Calculated properties

| Formula | Symmetry | System | Functional | Remark | Result |
|---|---|---|---|---|---|
| In2Al5P2As5 | Cm | neutral As vacancy (site 4 of 5), 42-atom cell | r²SCAN | - | mean outward shift of the defect site's first shell of neighbours -0.196 Å; largest shift of a host atom 0.422 Å |
| Ti3ZnN | Pm-3m | - | HSEsol | - | density of states within about 0.4 eV of the Fermi level 0.480 states/eV per atom |
| S4 Te2 Zr3 | P3m1 | neutral S vacancy ($\mathrm{V_{S}}$) (site 2 of 4), 36-atom cell, from the pure elements | SevenNet-l3i5 (machine-learned potential) | doubtful: it includes the strain energy of another functional's geometry | defect formation energy 3.29 eV |
| Co1 In2 | I4/mcm | - | PBEsol+DMFT | - | largest lasting moment of a d shell in the paramagnet 0.246 μB; largest instantaneous moment of a d shell 1.401 μB; mass enhancement of the quasiparticles 1.405 |
| Br4 Cl2 Mn1 Tl2(101) slab | I4/mmm | 17.1 Å film | r2SCAN+rVV10 | doubtful: it includes the strain energy of another functional's geometry | surface energy 0.17 J/m2 |
| Ni1 Y2 Zn1 | - | (110) slab, about 10 Å thick | GGA-PBEsol | - | work function 3.29 eV |
| ordered Mg$_{0.2}$Zn$_{0.8}$ | C2/m | Zn-site Ga ($\mathrm{Ga_{Zn}}$) (site 1 of 2), 1 in 24 | GGA-PBEsol | doubtful | density of states within about 0.4 eV of the Fermi level 0.299 states/eV per atom |
| TiVS3 | P21/m | (010) surface, 9.7 Å film | WC | - | density of states within about 0.2 eV of the Fermi level 0.622 states/eV per atom |
| F2 K1 O2 P1 | Pnma | - | GGA-PBEsol | - | energy of formation -2.55 eV/atom |
| Al1 P1 S1 Si1 | P3m1 | - | PET-OMat-S+D3(BJ) (machine-learned potential) | - | lowest optical phonon at the zone centre (negative if imaginary) 76.33 cm⁻¹ |
| Ba1 Ca2 Mg1(110) slab | P4/mmm | 5.5 Å film | GGA-PBEsol | - | surface energy 0.45 J/m2 |
| tetragonal InTe | I4/mcm | In-site Nb ($\mathrm{Nb_{In}}$) (10-fold site), 1 in 16 | HSE | doubtful: it includes the strain energy of another functional's geometry | substitution energy 3.39 eV |
| Cu2 Ge1 Te4 Zn1 | I-4 | Zn-site Ga ($\mathrm{Ga_{Zn}}$), 1 in 4 | r²SCAN | - | substitution energy 0.59 eV |
| Mg2Ge3O8 | P63mc | neutral O vacancy (next to 3 Ge and 1 Mg), 26-atom cell, from the pure elements | GGA-PBEsol | - | defect formation energy 5.34 eV |
| ordered Hf$_{1.5}$Ti$_{4.5}$Ga$_{2}$N | Fmmm | - | r²SCAN | - | energy of formation -0.71 eV/atom |
| ordered Zr$_{0.5}$Ti$_{0.5}$Te$_{2}$ | P2/m | neutral Zr-on-Ti antisite ($\mathrm{Zr_{Ti}}$), 24-atom cell, from the pure elements | DFT-LDA | - | defect formation energy -0.59 eV |
| Ga1 Si2 Y2(100) slab | Immm | 8.0 Å film | SCAN+rVV10 | doubtful: it includes the strain energy of another functional's geometry | surface energy 1.51 J/m2 |
| Ba3SrTa2O9 | P-3m1 | Al substituting for Ta, 1 in 4 | r2SCAN+rVV10 | - | net spin moment of the cell 2 μB; largest spin moment on one atom 0.592 μB |
| Nb6 Ta1 Ti1 | Amm2 | Nb-site Zr ($\mathrm{Zr_{Nb}}$) (site 2 of 4), 1 in 24 | HSE | - | density of states within about 0.4 eV of the Fermi level 1.090 states/eV per atom |
| Al6 In1 N8 Y1 | Pm | - | B3LYP | - | calculated widest gap near the Fermi level 3.637 eV; calculated gap between filled and empty levels 3.637 eV |
| HfTa2Nb2C5 | C2/m | (010) surface, 9.0 Å film | HSE | - | work function 3.44 eV |
| MnNiN2 | I-42d | - | MS-PBEl | - | density of states within about 0.2 eV of the Fermi level 0.729 states/eV per atom |
| Ag2 Al1 Ba1(11-20) slab | R-3m | 11.4 Å film | MACE-MPA-0 (machine-learned potential) | - | surface energy 0.64 J/m2 |
| Cr3 Ru4 V1 | Im-3m | - | SevenNet-l3i5 (machine-learned potential) | doubtful: the cell and its end members may not have kept one structure | energy of mixing from VRu and CrRu in the Pm-3m structure -1.772 meV/atom |